DFT results

HSEsol predicts that the (101) surface of V5Si3 (space group I4/mcm) (10.4 Å film) has an electronic density of states near the Fermi level (within about 0.2 eV) of 0.406 states/eV per atom.

r²SCAN gives Ni substituting for Ti (Ni_Ti) (6-fold site) in epsilon-TiO (1 in 18) an electronic density of states near the Fermi level (within about 0.4 eV) of 0.199 states/eV per atom, a spin polarization near the Fermi level of 3.12 %, a M_tot per cell of 1.251 μ_B and a largest on-site spin moment of 1.098 μ_B.

r²SCAN gives GaPt₂Pd₄La₂ (space group C2/m) an average bond length from Pt to its 10 closest atoms of 2.855 Å and an average bond length from Pd to its 10 closest atoms of 2.902 Å.

r²SCAN gives an In₄Mg₄Ba₅(101) slab (space group C2/m) (14.1 Å film) a mean nearest-neighbour distance of 3.153 Å, a slab thickness d between the centres of the outermost atoms of 13.06 Å and a minimum distance between any two atoms of 2.827 Å.